film of Ag(111) on TaN(11−20) (ε-TaN structure)
functional: r2SCAN+rVV10
interfacial work of separation: 1.26 J m⁻²
interfacial work of adhesion (bounded above by 2γ of the metal): 1.26 J m⁻²
Young–Dupré contact angle: 89 degrees
interface distance d_int: 2.23 Å

AlHf on amorphous Al2O3
functional: r2SCAN
remark: a learned potential made the glass
separated-electrode WF: 3.756 eV
work of separation with slabs frozen at the interface geometry: 2.388 J m⁻²

Ti2Pd3/α-Ga2O3(0001)
functional: r2SCAN
interfacial energy: -3.55 J m⁻²

D8m W5Si3(110) grown on tetragonal AlInAs2(100) [zincblende (110)]
functional: r2SCAN+rVV10
remark: this method failed a lab check: work of separation
interfacial work of separation: 2.36 J m⁻²

film of Ni(111) on Y2Si2O7(110) (thortveitite structure)
functional: r2SCAN+rVV10 with HSE06 band edges
Schottky barrier Φn: 2.63 eV

amorphous AlNdO3 on GaN
functional: r2SCAN with hybrid band edges
remark: a learned potential made the glass; 4f levels left out
valence band offset (VBO, barrier for holes): 0.85 eV

ScSi/Si(110)
functional: r2SCAN with HSE06 band edges
remark: this method failed its lab check
Schottky barrier Φn: 0.43 eV
Schottky barrier Φp: 0.69 eV

GaP/Al0.625Ga0.375As0.25P0.75 interface, (001) orientation, at the in-plane lattice constant of GaP
functional: HSE06 with spin–orbit coupling
conduction band offset Ec(Al0.625Ga0.375As0.25P0.75) − Ec(GaP): -0.383 eV
valence band offset Ev(GaP) − Ev(Al0.625Ga0.375As0.25P0.75): 0.132 eV
computed energy gap of GaP: 2.218 eV
computed energy gap of Al0.625Ga0.375As0.25P0.75: 1.968 eV

I-42d CuInTe2(110) on P-4m2 InGaSb2(112) [zincblende (110)], fit 2
functional: HSE06
remark: not checked against measurements
valence band offset Ev(CuInTe2) − Ev(InGaSb2): -0.38 eV
conduction band offset Ec(CuInTe2) − Ec(InGaSb2): 0.34 eV

hexagonal Zr5Al3C(10-10) grown on rhombohedral As(0001)
functional: r2SCAN+rVV10
interfacial work of separation: 1.87 J m⁻²
shortest film–substrate distance: 2.40 Å
Φ(Zr5Al3C) − Φ(As): 0.15 eV

orthorhombic Nd2S3(101) on cubic SiGe(110)
functional: r2SCAN+rVV10 with HSE06 band edges
remark: 4f levels left out
valence band offset Ev(Nd2S3) − Ev(SiGe): -0.86 eV
conduction band offset Ec(Nd2S3) − Ec(SiGe): -0.44 eV

tetragonal CuGaSe2(103) grown on tetragonal CuInS2(103), fit 3
functional: r2SCAN+rVV10
interfacial work of separation: 1.70 J m⁻²
shortest cross-interface distance d_min: 2.24 Å
interfacial dipole: -0.28 eV